DFT results

At the DFT (r2SCAN) level, an O atom (bonded to 1 Ga and 3 Zn; 3.44 Å from the defect) at interstitial H (charge -1; as a hydroxyl; nearest metals Zn at 2.4 Å, Ga at 2.5 Å, Ga at 2.6 Å, Zn at 2.7 Å and Ga at 3.0 Å) in a-GaZnO (Ga:Zn = 1:1) (remark: such values missed their lab check; a learned potential made the glass; metals trap two of the electrons; includes a lasting rearrangement of the glass) shows a nuclear quadrupole coupling constant C_Q of ¹⁷O of -3.35 MHz and an electric-field-gradient (EFG) asymmetry η of 0.80.

At the HSE06 ΔSCF on r²SCAN+rVV10 geometries level, a Cl atom (bonded to Si; one of 4 alike) of intact adsorbed SiCl4 on NH$_{2}$/NH-terminated β-Si$_{3}$N$_{4}$(10-10) with 4.5 NH$_{2}$ nm⁻² and 4.5 NH nm⁻² (coverage = 0.76/nm2) (remark: its lab check passed, but had no case like this) shows a Cl 2p3/2 core ionization energy (relative to the vacuum level of the surface with no adsorbate, calibrated using one experimental peak) of 202.42 eV.

At the PBEsol on rescaled r²SCAN geometries level, a freestanding 3.99-nm-thick (110)-oriented thin film of Nb in Im-3m (number of atomic layers: 17, T: 300 K, transport axis: [1-1-1]) (remark: not checked against measurements; a lower magnetic state may have been missed) shows a ballistic electrical conductance per unit width with a rigid -0.2 eV shift of the Fermi level of 86.3 G₀/nm, a ballistic electrical conductance per unit width with a rigid -0.1 eV shift of the Fermi level of 83.6 G₀/nm, a ballistic electrical conductance per unit width with a rigid +0.1 eV shift of the Fermi level of 73.6 G₀/nm and a ballistic electrical conductance per unit width with a rigid +0.2 eV shift of the Fermi level of 68.6 G₀/nm.

According to r²SCAN+rVV10, a single silver atom on the (0001) face of rhenium has an adatom–Re bond length (shortest) at the lowest-barrier diffusion transition state of 2.71 Å, a saddle-point height over the outermost atom of the clean surface, lowest-energy hopping path of 2.32 Å, a Bader partial charge at the lowest-barrier hop's transition state of 0.01 e and an adatom spin moment magnitude (Hirshfeld) at the lowest-barrier hopping saddle point of 0.00 μB.

According to r²SCAN+rVV10, the reaction GaCl3(g) + H* → GaCl2* + HCl(g) (exchange with a surface group; the two bonds swap partners) at a surface Ge atom on H-covered Ge(111) (lateral cell area of 1.25 nm²) (remark: not checked against measurements) has an adsorption energy before reaction (negative if bound) of -0.68 eV, an energy of the separated products relative to the separated reactants of 0.05 eV, a pre-desorption reaction energy, from separated reactants to adsorbed products of -0.32 eV and a desorption energy of the gas-phase product of 0.37 eV.

According to PBEsol ΔSCF on r²SCAN+rVV10 geometries, a Hf atom (in C4H13HfN2O; bonded to 2 N and O, and to 2 O of the surface) of the adsorbed product of the step O-Hf(NMe2)3* + H2O → O-Hf(NMe2)2(OH)* + HNMe2 (earlier: Hf(NMe2)4 binds at O-H and loses NMe2 as HNMe2) on surface-hydroxylated m-ZrO$_{2}$(-111) (4.5 OH_br/nm²) (coverage = 0.75/nm2) (remark: not checked against measurements; the product may have lower forms; less sure for a transition metal in a compound) has a Hf 4f7/2 core-level shift referenced to Hf bound to 4 N in gaseous TDMAH of 0.15 eV.

At the r²SCAN on HSE06 geometries level, Zn on Al's site next to interstitial H in wurtzite AlN in P63mc (charge -1, spin 1/2, about Cs symmetry, nucleus: N with 4 Al at 1.88 to 1.91 Å, 2.33 Å from the atom with the most spin) (remark: this charge is never the stable one) shows a ¹⁴N nuclear quadrupole coupling constant of -0.09 MHz and a local spin population from Voronoi analysis of 0.054 electrons.

According to ωB97M-V/C-PCM//B3LYP-D4, the aqueous cleavage of the Sn-O bond of SnF3-OSi(OH)3 (a cluster model of a silicate of Sn) by HCl (3 further explicit waters, etchant at 1 mol/L, its parts already together, a path on which the metal first binds the new group) (remark: this method missed its lab check; the change with temperature is unreliable; the metal has fewer neighbors than in many solids, so may react far more easily than its film; the metal may hold too few waters; ωB97M-V's barriers on metals are below measured ones; forms with a further bridge, which can be much lower, were left out) has a log10 k (Eyring, per bond, k in s⁻¹, 80 °C, 1 M preassociated etchant) of 6.6.

According to optB88-vdW//rev-vdW-DF2, HI on Ru(0001) in the presence of preadsorbed EtCp (1.9 ligands/nm²) (lateral cell area: 1.59 nm²) (remark: the same calculation in rev-vdW-DF2 missed its lab check on clean surfaces; an adsorbed state may be short-lived; the clean surface's cell may differ in width) has a coverage-induced change in adsorption energy from the clean surface (positive if weaker) of 0.09 eV.

At the r²SCAN+rVV10 level, the band of the symmetric Si-Cl stretch of Cl bonded to Si (the higher in wavenumber of 2 such; one mode per cell) at the reacting site after the step O-H* + Si2Cl6 → O-Si(SiCl3)Cl2* + HCl (SiCl3 = trichlorosilyl) on amorphous SiO$_{2}$ slab bearing 4.1 OH per square nanometer of surface (A$_{cell}$ = 1.5 nm²) (remark: not checked against measurements; one small patch, and a learned potential made the glass; the product may have lower forms; less sure, as it couples to atoms that were held) shows an IR band intensity per simulation cell (electric field along the surface normal) of 25 km/mol.

According to PBEsol ΔSCF on HSE06 geometries, an N atom (bonded to 1 N at 1.65 Å, 2 Si at 1.75 to 1.86 Å and 1 Ga at 2.10 Å; 3.4 Å from the defect's centre; 1.3 Å into the amorphous Si3N4 from the interface at the metal face (0001) of Al0.25Ga0.75N) at an N dangling bond (backed by two Si and one Al) with Se in place of the N (charge +2; 1.4 Å into the amorphous Si3N4 from the interface at the metal face (0001) of Al0.25Ga0.75N) in a stack of polar-oriented Al$_{0.25}$Ga$_{0.75}$N with Si$_{3}$N$_{4}$ overlayers (remark: atoms' shifts narrowly missed their lab check; one small model of the interface; includes a wider rearrangement of the stack; its carriers may lie in a trap of the stack's own; a bond of the stack has broken; a final state kept from drawing electrons into an empty level) has a defect-induced shift in the N 1s binding energy of the same atom of 2.89 eV, an initial-state part of the defect-induced N 1s BE shift (same atom, with vs. without the defect) of 3.26 eV and a contribution of final-state screening to the nitrogen 1s XPS shift compared with the same atom without the defect of -0.37 eV.

At the DFT (r2SCAN) level, Na$_{\mathrm{i}}$ in IrO$_{2}$ in P4$_{2}$/mnm (remark: not checked against measurements) shows an E$_{sol}$(Na) vs. bulk Na of 1.12 eV.

At the PBE0-D3(BJ) on r²SCAN+rVV10 geometries level, one N2 molecule in amorphous phase of GeSe (at the minimum-energy site of one simulation cell, centre 3.33 Å from the closest atom of the guest-free glass, closest contact N···Ge = 3.27 Å) (remark: not checked against measurements; a learned potential made the glass) shows an incorporation energy relative to the isolated gas species (negative if bound) of -0.28 eV.

According to DFT (r2SCAN), an H atom (neighbours Ga at 1.55 Å (which has 4 O); nearest O at 2.67 and 2.69 Å) at interstitial H (charge -1; as H on metal; nearest metals Ga at 1.6 Å, Ga at 2.7 Å, Ga at 3.2 Å, Ga at 3.2 Å and Zn at 3.4 Å) in a-GaZnO (Ga:Zn = 5:1) (remark: such values missed their lab check, which had only other elements; a learned potential made the glass; usually not the lowest form at this charge; includes a lasting rearrangement of the glass) has a quadrupolar coupling C_Q(²H) of 0.077 MHz and an electric-field-gradient (EFG) asymmetry η of 0.07.

According to DD-PBE0 on HSE06 geometries, the Ca$_{\mathrm{Hf}}$-Ti$_{\mathrm{Hf}}$ complex in m-HfO$_{2}$ (charge -1, spin 1/2, about C1 symmetry, nucleus: Ca with 7 O at 2.19 to 2.53 Å, part of the defect, 4.51 Å from the atom with the most spin) (remark: this charge is never the stable one; the isotropic part lacks core polarization) has an isotropic ⁴³Ca hyperfine coupling a of -3.73 MHz and an anisotropic ⁴³Ca hyperfine constant b (A∥ = a + 2b) of -0.89 MHz.

At the hybrid DFT (HSE06) level, La on Hf's site next to a vacancy of O in HfZrO4 in Pc (polar orthorhombic phase, Hf and Zr in alternate (001) planes, charge -2, spin 1/2, on the O site with 2 Hf and 1 Zr at a mean 2.11 Å, about C1 symmetry, nucleus: Zr with 7 O at 2.04 to 2.33 Å, 6.19 Å from the atom with the most spin) (remark: hardly checked against measurements for such a metal; the orbital term is left out, and may be large; the isotropic part lacks core polarization) shows an anisotropic component (A∥ − A$_{iso}$)/2 of the ⁹¹Zr hyperfine tensor of -3.26 MHz.

At the RPBE//rev-vdW-DF2 level, the reaction HfBr$_{4}$(g) + 4 SiH$_{4}$(g) → HfSi$_{2}$(s) + 2 SiBr$_{2}$(g) + 8 H$_{2}$(g) (remark: this method missed its lab check, putting depositions too far uphill) shows a ΔE$_{el}$ for the reaction of 3.66 eV, a free energy of reaction, ΔG$_{r}$, at 200 °C and a partial pressure of 1 bar for each gas of 0.61 eV, a free energy of reaction, ΔG$_{r}$, at 300 °C and a partial pressure of 1 bar for each gas of 0.04 eV and a free energy of reaction, ΔG$_{r}$, at 400 °C and a partial pressure of 1 bar for each gas of -0.54 eV.

At the hybrid DFT (HSE06) level, Mo$_{\mathrm{i}}$ in zinc-blende GaAs (net magnetization 2 μB (q = +2), 1 μB (q = +1)) (remark: such barriers missed their lab check, and real ones can be far lower) shows a Marcus barrier for conduction-band electron capture by the +2 charge state of 1.06 eV and a hole capture barrier from Marcus theory (initial charge state +1) of 0.07 eV.

At the rev-vdW-DF2 level, AlI$_{3}$ on Al/Ir-terminated IrAl(110) with 2.9 preadsorbed PF$_{3}$ per nm² (lateral cell area: 1.02 nm²) (remark: an adsorbed state may be short-lived) shows a net Bader charge of the adsorbate of 0.48 e, a ΔΦ$_{ads}$ of -0.01 eV and a highest harmonic vibrational frequency of the adsorbate of 415 cm^-1.

According to RPBE//r²SCAN+rVV10, the reaction AsH3(g) + Cl* → AsH2* + HCl(g) (exchange with a surface group; the molecule's H atom bonds to the surface group's Cl atom, and the rest of the molecule stays on the surface) at a surface Ga atom on otherwise clean GaSb(110) surface (H on an adjacent Sb, 1.58 nm² surface cell) (remark: not checked against measurements) has an activation energy with respect to the adsorbed reactant of 0.71 eV, a TS energy vs. separated reactants of 0.59 eV, a barrier for the back reaction of the adsorbed products of 0.05 eV and a max(E$_{j}$ − E$_{i}$) over all states i and later states j of the reaction path, including the desorbed state of 0.71 eV.

At the B3LYP-D4/C-PCM level, the second transition state for Hf–O bond breaking in HfO$_{2}$ wet etching by aqueous F⁻ (cluster model HfF$_{3}$-OHf(OH)$_{3}$) (3 further explicit waters, etchant at 1 mol/L, a path on which the metal first binds the new group; at this point: Hf-O breaks) shows a Hf-O bond distance (bond to the leaving group) of 3.253 Å and a magnitude of the imaginary frequency ν‡ of 98 cm^-1.

At the RPBE on rescaled rev-vdW-DF2 geometries level, subsurface O_i at the N-terminated ε-TaN(10-11) surface (oxygen overlayer of 9.5 atoms/nm² (8 per cell), most loosely bound atom at its most stable interstitial site within a depth of 2.15 Å, others left adsorbed) (remark: the same calculation in rev-vdW-DF2 missed its lab check on pure metals; the layer reconstructs the surface, and other reconstructions may be lower; a whole plane shifted sideways, so it may depend on the slab's size; reference state: metastable, as a structure with a displaced host atom lies lower) shows an energy relative to the O adatom of 0.54 eV.

According to RPBE ΔSCF on r²SCAN+rVV10 geometries, a Si atom (bonded to C and 3 Cl) of intact adsorbed SiMeCl3 on clean Rh(111) surface (coverage = 1.01/nm2) (remark: not checked against measurements; at best metastable, as a reacted form is lower) has a core-level Si 2p3/2 binding-energy shift (relative to Si bonded to C and 3 Cl in gaseous SiMeCl3, after adding the adsorbate-free surface's work function) of -1.31 eV.

At the LAK on r²SCAN geometries level, an O atom (bonded to 1 In and 2 Ga; 3.95 Å from the defect) at interstitial H (charge +1; as a hydroxyl; nearest metals Ga at 2.3 Å, Zn at 2.3 Å, Ga at 2.4 Å, Ga at 2.5 Å and In at 2.8 Å) in In-Ga-Zn oxide (amorphous, 1:4:1 metal atomic ratio) (remark: such values missed their lab check; a learned potential made the glass) shows a nuclear quadrupole coupling constant C_Q of ¹⁷O of 4.87 MHz.

According to HISS + one-dimensional multiphonon theory with HSE06 coupling, Fe$_{\mathrm{Al}}$ in rhombohedral LaAlO$_{3}$ (net magnetization 4 μB (q = +1), 5 μB (q = 0)) (remark: the carrier changes its orbital on the way; from an extrapolated curve; such values missed their lab check badly, and real capture can be far faster) has a direct multiphonon-emission cross section for valence-band hole capture at room temperature, q = 0 of 1.6e-15 cm².

At the rev-vdW-DF2 level, CH$_{2}$CHC(ads) on Mo$_{5}$Si$_{3}$(110) with Si termination (remark: this method missed its lab check) shows a formation energy w.r.t. CH$_{4}$(g) + H$_{2}$(g) of 2.87 eV.

At the rev-vdW-DF2 level, the reaction 5 HfBr4(g) + 8 SiHCl3(g) + 10 H2(g) → Hf5Si4(s) + 4 SiCl4(g) + 20 HBr(g) + 8 HCl(g) (remark: this method missed its lab check, putting depositions too far uphill) shows a ΔE$_{el}$ for the reaction of 26.30 eV, a free energy of reaction, ΔG$_{r}$, at 200 °C and a partial pressure of 1 bar for each gas of 20.54 eV, a free energy of reaction, ΔG$_{r}$, at 300 °C and a partial pressure of 1 bar for each gas of 19.41 eV and a free energy of reaction, ΔG$_{r}$, at 400 °C and a partial pressure of 1 bar for each gas of 18.30 eV.

According to hybrid DFT (HSE06), the Zr$_{\mathrm{Ga}}$-Vac$_{\mathrm{O}}$ complex in β-Ga$_{2}$O$_{3}$ (with the Ga site 6-coordinated by O (⟨d⟩ = 2.00 Å) and the O site 3-coordinated by Ga (⟨d⟩ = 1.87 Å), net spin moment 0 μ_B at q = +1, 1 μ_B at q = 0) (remark: the pair isn't bound at some charges; the host also self-traps holes; such values missed their lab check) has a 0 K emission peak width (FWHM) for capture of a VBM hole by the 0 charge state of 0.48 eV.

At the ωB97M-V/SMD//B3LYP-D4 level, H$_{3}$PO$_{4}$-mediated Ga–N bond scission in the GaN model cluster GaF$_{2}$(H$_{2}$O)-NHGa(OH)$_{2}$(H$_{2}$O) in water (with 3 extra explicit water molecules and 1 M etchant, route where the new group first attaches to the metal) (remark: this method missed its lab check; the metal has fewer neighbors than in many solids, so may react far more easily than its film; the metal may hold too few waters; ωB97M-V's barriers on metals are below measured ones; forms with a further bridge, which can be much lower, were left out) shows an in vacuo electronic energy contribution to the free energy of activation at 25 °C of 62.4 kJ/mol, a ΔΔG‡_solv (continuum model, 25 °C) of 11.4 kJ/mol, a zero-point energy contribution to the Gibbs free energy of activation at 25 °C of -3.8 kJ/mol, a thermal enthalpy contribution to ΔG‡ at 25 °C of -1.6 kJ/mol and an entropy term (-TΔS) of the free energy barrier at 25 °C of 1.9 kJ/mol.

According to HSE06 on r²SCAN geometries, an H atom (of a hydroxyl; nearest O at 0.996 and 1.68 Å; its O has Zn at 2.00 Å (which has 4 O), Zn at 2.06 Å (4 O), Ga at 2.12 Å (3 O)) at interstitial H (charge -1; as a hydroxyl; nearest metals Zn at 2.5 Å, Ga at 2.5 Å, Zn at 2.6 Å, Ga at 2.7 Å and Zn at 2.8 Å) in a-GaZnO (Ga:Zn = 1:2) (remark: such values missed their lab check, which had only other elements; a learned potential made the glass; it may ionize in a larger cell; metals trap two of the electrons, and in HSE06 such forms are almost never as stable as charge +1) has a quadrupolar coupling C_Q(²H) of 0.206 MHz and an electric-field-gradient (EFG) asymmetry η of 0.04.

According to harmonic transition-state theory on RPBE//rev-vdW-DF2, the reaction Ir(EtCp)(chd)* + O* → Ir(cyclo[C(CH2CH2)CHCHCHCH])(chd)* + OH* on Ir(100) (chd: 1,3-cyclohexadiene) (remark: an adsorbate's ring lies on the surface, and has nearly left its metal) has a log10 of the reverse rate constant in s⁻¹ at 300 °C, per site at unit coverages of -20.9.

According to hybrid DFT (HSE06), the C$_{\mathrm{B}}$-C$_{\mathrm{B}}$ complex in zinc-blende BN (charge +1, spin 1/2, about Cs symmetry, nucleus: B with 4 N at 1.55 to 1.60 Å, 2.56 Å from the atom with the most spin, mean of 2 alike) (remark: in a test radical the isotropic part was over 25% off the all-electron value) has a smallest-magnitude ¹¹B A-tensor principal component of 3.78 MHz, a middle ¹¹B hyperfine tensor eigenvalue (ordered by magnitude) of 4.54 MHz, a ¹¹B principal hyperfine component A$_{zz}$ (largest in magnitude) of 7.85 MHz and a core polarisation term of the ¹¹B isotropic HFCC of -0.75 MHz.